Task: estimate the r2SCAN result for V2CuSe2S2 (F-43m).
Answer: ΔHf -0.9 eV atom⁻¹